Calculated properties

With transition-state theory on optB88-vdW//r2SCAN+rVV10, we obtain for Mo(C6H6)2 adsorbed on methylated amorphous SiO2 with 2.8 × 10¹⁴ Si-CH3/cm² and 1.4 × 10¹⁴ OH/cm² (SiOCH model) (1.45 nm² cell, gas at 10 Pa) (remark: not checked against measurements; a structure isn't fully relaxed; one patch of a glass that a learned potential made; the slab may have a lower form) a log10(equilibrium coverage) of the molecularly adsorbed species at 250 °C, as a fraction of sites and with reactions neglected of -5.2.
Calculations on tricarbonyl(1,3-cyclohexadiene)ruthenium adsorbed on bare W(110) (1.13 nm² cell, gas at 10 Pa) with transition-state theory on optB88-vdW//r2SCAN+rVV10 (remark: not checked against measurements) yield a log10(equilibrium coverage) of the molecularly adsorbed species at 250 °C, as a fraction of sites and with reactions neglected of 0.0.
Calculations on HfCl4 adsorbed on a full inhibitor layer of 1,2,4-triazole (bound by triazole → C2H3N3*; 3.8 per nm²) on clean Ru(0001) surface (1.57 nm² cell, gas at 10 Pa) with transition-state theory on rev-vdW-DF2//r2SCAN+rVV10 (remark: not checked against measurements; with estimated vibrations) yield a log10(equilibrium coverage) of the molecularly adsorbed species at 250 °C, as a fraction of sites and with reactions neglected of 0.0.
With transition-state theory on optB88-vdW//r2SCAN+rVV10, we obtain for tetrakis(dimethylamido)zirconium adsorbed on amorphous Si3N4 film surface with NH2 and NH site densities of 4.3 and 4.3 nm⁻², respectively (1.16 nm² cell, gas at 10 Pa) (remark: not checked against measurements; one patch of a glass that a learned potential made; the slab has a lower form) a log10(equilibrium coverage) of the molecularly adsorbed species at 250 °C, as a fraction of sites and with reactions neglected of -4.9.
With transition-state theory on rev-vdW-DF2//r2SCAN+rVV10, we obtain for MoCl5 adsorbed on a full inhibitor layer of CF3COOH (bound by CF3COOH + OH* → C2O2F3* + H2O; 3.6 per nm²) on amorphous Al2O3 with 7.2 OH per nm² (1.11 nm² cell, gas at 10 Pa) (remark: not checked against measurements; one patch of a glass that a learned potential made; the slab has a lower form; with estimated vibrations) a log10(equilibrium coverage) of the molecularly adsorbed species at 400 °C, as a fraction of sites and with reactions neglected of -11.8.